Within r²SCAN+rVV10, Ce1 Cs1 Se4 Si1 (P212121) is found to have an average net Bader charge per Cs atom of 0.82 e, an average net Bader charge per Ce atom of 1.84 e, an average net Bader charge per Si atom of 2.25 e and an average net Bader charge per Se atom of -1.23 e.
ordered Ba0.5Sr0.5AlSi (P-3m1) was studied in r²SCAN, where its average net Bader charge per Ba atom equals 1.13 e, its average net Bader charge per Sr atom equals 1.34 e, its average net Bader charge per Al atom equals 1.17 e and its average net Bader charge per Si atom equals -2.41 e.
K3ZnNi2F9 (P-3m1) was studied in r²SCAN+U, where its average net Bader charge per K atom equals 0.90 e, its average net Bader charge per Zn atom equals 1.52 e, its average net Bader charge per Ni atom equals 1.49 e and its average net Bader charge per F atom equals -0.80 e.
Li4 Mn1 O8 V3 (C2/m) was studied in r²SCAN+U, where its average net Bader charge per Li atom equals 0.90 e, its average net Bader charge per Mn atom equals 1.77 e, its average net Bader charge per V atom equals 1.89 e and its average net Bader charge per O atom equals -1.38 e.
Within r²SCAN, As1 P1 Rh1 (P21) is found to have an average net Bader charge per Rh atom of -0.06 e, an average net Bader charge per As atom of 0.11 e and an average net Bader charge per P atom of -0.05 e.
Within r²SCAN+U+rVV10, Ca1 Cl6 Mn1 Tl2 (R-3) is found to have an average net Bader charge per Tl atom of 0.78 e, an average net Bader charge per Ca atom of 1.59 e, an average net Bader charge per Mn atom of 1.48 e and an average net Bader charge per Cl atom of -0.77 e.
BaLaPdS3 (Cmcm) was studied in r²SCAN+rVV10, where its average net Bader charge per Ba atom equals 1.47 e, its average net Bader charge per La atom equals 1.85 e, its average net Bader charge per Pd atom equals 0.03 e and its average net Bader charge per S atom equals -1.12 e.
Ca4ScIn5 (P4/mmm) was studied in r²SCAN, where its average net Bader charge per Ca atom equals 1.30 e, its average net Bader charge per Sc atom equals 1.36 e and its average net Bader charge per In atom equals -1.32 e.
Within r²SCAN, Ni11As8 (P41212) is found to have an average net Bader charge per Ni atom of 0.13 e and an average net Bader charge per As atom of -0.19 e.
Within r²SCAN, Al3 Zr2 (P4/m) is found to have an average net Bader charge per Zr atom of 0.83 e and an average net Bader charge per Al atom of -0.55 e.
Within r²SCAN, C3 Nb4 S3 Ti2 (C2/c) is found to have an average net Bader charge per Ti atom of 1.63 e, an average net Bader charge per Nb atom of 1.57 e, an average net Bader charge per C atom of -1.92 e and an average net Bader charge per S atom of -1.26 e.
Within r²SCAN+rVV10, K5O2I (Cmcm) is found to have an average net Bader charge per K atom of 0.77 e, an average net Bader charge per O atom of -1.51 e and an average net Bader charge per I atom of -0.84 e.
KAuSe2 (P4/mbm) was studied in r²SCAN+rVV10, where its average net Bader charge per K atom equals 0.81 e, its average net Bader charge per Au atom equals 0.10 e and its average net Bader charge per Se atom equals -0.46 e.
Within r²SCAN, CaBi2NpO8 (Cmmm) is found to have an average net Bader charge per Ca atom of 1.63 e, an average net Bader charge per Bi atom of 2.27 e, an average net Bader charge per Np atom of 2.82 e and an average net Bader charge per O atom of -1.12 e.
Within r²SCAN, Ag3 Bi3 S8 Ti1 (R-3m) is found to have an average net Bader charge per Ag atom of 0.52 e, an average net Bader charge per Bi atom of 1.34 e, an average net Bader charge per Ti atom of 1.89 e and an average net Bader charge per S atom of -0.94 e.
La5Pd (Cmmm) was studied in r²SCAN, where its average net Bader charge per La atom equals 0.36 e and its average net Bader charge per Pd atom equals -1.79 e.
Within r²SCAN, Sr3Au (P4/mmm) is found to have an average net Bader charge per Sr atom of 0.62 e and an average net Bader charge per Au atom of -1.86 e.
Within r²SCAN, Mg5 Zn24 (I-43m) is found to have an average net Bader charge per Mg atom of 1.59 e and an average net Bader charge per Zn atom of -0.33 e.
NaCoPO4 (P21/c) was studied in r²SCAN+U, where its average net Bader charge per Na atom equals 0.89 e, its average net Bader charge per Co atom equals 1.43 e, its average net Bader charge per P atom equals 3.87 e and its average net Bader charge per O atom equals -1.55 e.
Within r²SCAN, Al1 Ba2 In1 O5 (Imma) is found to have an average net Bader charge per Ba atom of 1.56 e, an average net Bader charge per In atom of 1.94 e, an average net Bader charge per Al atom of 2.54 e and an average net Bader charge per O atom of -1.52 e.
Within r²SCAN, La2 Rh5 Zn12 (R-3m) is found to have an average net Bader charge per La atom of 1.48 e, an average net Bader charge per Rh atom of -0.63 e and an average net Bader charge per Zn atom of 0.02 e.
Within r²SCAN, N2 Ta1 Zr3 (Cmcm) is found to have an average net Bader charge per Zr atom of 1.27 e, an average net Bader charge per Ta atom of 0.09 e and an average net Bader charge per N atom of -1.94 e.
Within r²SCAN, Ga4 La2 Pt3 Ti1 (P-4m2) is found to have an average net Bader charge per La atom of 1.61 e, an average net Bader charge per Ti atom of 1.22 e, an average net Bader charge per Pt atom of -1.54 e and an average net Bader charge per Ga atom of 0.05 e.
Within r²SCAN, Al1 Ti2 Zr1 (Amm2) is found to have an average net Bader charge per Zr atom of 0.29 e, an average net Bader charge per Ti atom of 0.49 e and an average net Bader charge per Al atom of -1.27 e.